First-principles data

Q: What does HSE06 give for NiSn4 [I4/mmm]?
A: The average DOS within approximately ±0.2 eV of the Fermi level is 0.399 states/eV per atom.

Task: estimate the HSE06 result for Y2ZnSb [Amm2].
Answer: average DOS within approximately ±0.2 eV of the Fermi level 0.533 states/eV per atom and avg. Fermi velocity vF 4.061 10⁵ m/s

Q: What does MVS give for GaAl3N3As [Cm] (under 6 GPa)?
A: The average DOS within approximately ±0.2 eV of the Fermi level is 0.043 states/eV per atom.

Task: estimate the WC result for MgAgPdZn [F-43m].
Answer: average DOS within approximately ±0.2 eV of the Fermi level 0.323 states/eV per atom and avg. Fermi velocity vF 11.03 10⁵ m/s

Q: What does PBEsol give for MgLa3Y2 [P4/mmm] (-1.5% strain applied along the [110] axis)?
A: The average DOS within approximately ±0.2 eV of the Fermi level is 1.448 states/eV per atom, the E_strained − E_unstrained is 0.662 meV per atom and the applied uniaxial stress (σ > 0 for tension) is -0.305 GPa.

Q: What does r2SCAN give for Mg4AuSn [I422]?
A: The average DOS within approximately ±0.2 eV of the Fermi level is 0.379 states/eV per atom.

Q: What does PBEsol give for Fe2CuAl3 [P4/mmm] (+0.75% strain applied along the [110] axis)?
A: The average DOS within approximately ±0.2 eV of the Fermi level is 0.783 states/eV per atom, the spin polarization around the Fermi energy is -27.74 %, the largest single-site spin moment (m_max) is 0.185 μ_B, the E_strained − E_unstrained is 0.560 meV per atom and the applied uniaxial stress (σ > 0 for tension) is 2.057 GPa.

Task: estimate the AM05 result for Mn2InP2 [Cmmm] (remark: not the ground state).
Answer: average DOS within approximately ±0.2 eV of the Fermi level 0.731 states/eV per atom, spin polarization around the Fermi energy -17.89 % and largest single-site spin moment (m_max) 1.346 μ_B

Task: estimate the optB88-vdW result for VPd3 [Pm-3m] (+2.4% biaxial strain in the (111) plane) (remark: not the ground state).
Answer: average DOS within approximately ±0.2 eV of the Fermi level 1.277 states/eV per atom, avg. Fermi velocity vF 2.144 10⁵ m/s, spin polarization around the Fermi energy 84.75 %, largest single-site spin moment (m_max) 1.416 μ_B, E_strained − E_unstrained 16.96 meV per atom and average in-plane stress (tensile positive) 7.419 GPa

Q: What does r2SCAN give for WZnAl2 [I-4m2] ((001) plane strained biaxially by -1%)?
A: The average DOS within approximately ±0.2 eV of the Fermi level is 0.124 states/eV per atom, the E_strained − E_unstrained is 3.519 meV per atom and the average in-plane stress (tensile positive) is -3.989 GPa.

Q: What does HSE12s give for SrCdAg5 [I-4m2] (remark: doubtful)?
A: The average DOS within approximately ±0.2 eV of the Fermi level is 0.387 states/eV per atom.

Q: What does HSE06 give for CsCdBi [P4/nmm]?
A: The average DOS within approximately ±0.2 eV of the Fermi level is 0.068 states/eV per atom.

Q: What does HSE06 give for Ti2HfN3 [Immm]?
A: The average DOS within approximately ±0.2 eV of the Fermi level is 0.315 states/eV per atom, the shear modulus (VRH average) is 181.2 GPa, the VRH Young's modulus is 449.7 GPa, the Hill-averaged Poisson ratio is 0.241, the vL (polycrystal) is 7.849 km s⁻¹ and the speed of sound (shear waves, polycrystal) is 4.586 km s⁻¹.

Q: What does PBEsol give for MgCu2Ga [P4/mmm] ([100]–[001] shear strain: +3.6%)?
A: The average DOS within approximately ±0.2 eV of the Fermi level is 0.272 states/eV per atom, the avg. Fermi velocity vF is 10.64 10⁵ m/s, the E_strained − E_unstrained is 3.633 meV per atom and the shear stress τ is 2.359 GPa.

Task: estimate the r2SCAN result for TiCoPtGa [I-4m2] (at 2 GPa).
Answer: average DOS within approximately ±0.2 eV of the Fermi level 0.281 states/eV per atom and avg. Fermi velocity vF 2.643 10⁵ m/s

Q: What does PBEsol give for FeAg2Cu [P4/mmm]?
A: The average DOS within approximately ±0.2 eV of the Fermi level is 0.633 states/eV per atom, the avg. Fermi velocity vF is 4.653 10⁵ m/s, the spin polarization around the Fermi energy is -53.41 %, the shear modulus (VRH average) is 48.18 GPa, the VRH Young's modulus is 129.8 GPa and the elastic tensor component C11 is 224.6 GPa.

Q: What does HSE06 give for Hf3Zn2Sn [P4/mmm]?
A: The average DOS within approximately ±0.2 eV of the Fermi level is 0.583 states/eV per atom.

Task: estimate the OFR2 result for TiCu2Si [P4/mmm].
Answer: average DOS within approximately ±0.2 eV of the Fermi level 0.592 states/eV per atom and avg. Fermi velocity vF 3.723 10⁵ m/s

Q: What does r2SCAN give for SnNbGe2 [Pmc2_1]?
A: The average DOS within approximately ±0.2 eV of the Fermi level is 0.254 states/eV per atom.

Task: estimate the v2-sregTM result for BeHf [Cmcm].
Answer: average DOS within approximately ±0.2 eV of the Fermi level 1.091 states/eV per atom and avg. Fermi velocity vF 2.824 10⁵ m/s

Task: estimate the r2SCAN result for VMo2 [P-3m1].
Answer: average DOS within approximately ±0.2 eV of the Fermi level 0.539 states/eV per atom, avg. Fermi velocity vF 6.388 10⁵ m/s, direction-averaged Drude plasma frequency 7.022 eV, in-plane Drude plasma frequency 6.630 eV, free-carrier plasma energy in the c direction 7.747 eV and ρ × λ (directional average) 7.717 10⁻¹⁶ Ω m²

Task: estimate the HSE06 result for YAu2As2 [P-3m1].
Answer: average DOS within approximately ±0.2 eV of the Fermi level 0.243 states/eV per atom

Q: What does HSE06 give for CdZn2Ga [P4/mmm] (keeping the AuZn2Ga lattice)?
A: The average DOS within approximately ±0.2 eV of the Fermi level is 0.230 states/eV per atom.

Q: What does revTPSS give for VTa [P4/nmm] (keeping the VW lattice)?
A: The average DOS within approximately ±0.2 eV of the Fermi level is 1.387 states/eV per atom and the avg. Fermi velocity vF is 4.308 10⁵ m/s.

Task: estimate the r²SCAN+rVV10 result for ZrTi3Ag4 [P4mm].
Answer: average DOS within approximately ±0.2 eV of the Fermi level 0.578 states/eV per atom

Task: estimate the r2SCAN result for HfNiZn2 [F-43m].
Answer: average DOS within approximately ±0.2 eV of the Fermi level 0.402 states/eV per atom and avg. Fermi velocity vF 4.124 10⁵ m/s

Q: What does HSE06 give for Ru5Cu3 [Amm2]?
A: The average DOS within approximately ±0.2 eV of the Fermi level is 0.614 states/eV per atom.

Task: estimate the HSE06 result for Ti2NbSi3 [P-6m2].
Answer: average DOS within approximately ±0.2 eV of the Fermi level 0.335 states/eV per atom

Task: estimate the r2SCAN result for BaAu2Ga [R-3m] (keeping the BaCu2Ga lattice).
Answer: average DOS within approximately ±0.2 eV of the Fermi level 0.441 states/eV per atom, avg. Fermi velocity vF 7.464 10⁵ m/s, direction-averaged Drude plasma frequency 6.036 eV, in-plane Drude plasma frequency 7.089 eV, ρ × λ (directional average) 12.43 10⁻¹⁶ Ω m² and ρλ perpendicular to the c-axis 9.366 10⁻¹⁶ Ω m²

Q: What does LDA give for hcp elemental cadmium (remark: doubtful: it relaxed to a cell whose proportions differ from the given one's by over 8%)?
A: The average DOS within approximately ±0.2 eV of the Fermi level is 0.254 states/eV per atom, the avg. Fermi velocity vF is 12.30 10⁵ m/s, the direction-averaged Drude plasma frequency is 8.120 eV, the in-plane Drude plasma frequency is 7.512 eV, the free-carrier plasma energy in the c direction is 9.216 eV and the ρ × λ (directional average) is 11.00 10⁻¹⁶ Ω m².

Q: What does AM05 give for α-Ti [P63/mmc] (+2.4% biaxial strain in the (10-10) plane)?
A: The average DOS within approximately ±0.2 eV of the Fermi level is 1.213 states/eV per atom, the avg. Fermi velocity vF is 2.582 10⁵ m/s, the E_strained − E_unstrained is 10.77 meV per atom and the average in-plane stress (tensile positive) is 4.424 GPa.

Task: estimate the HISS result for InAs (indium monoarsenide) [P4/nmm] (remark: doubtful).
Answer: average DOS within approximately ±0.2 eV of the Fermi level 0.172 states/eV per atom and avg. Fermi velocity vF 4.752 10⁵ m/s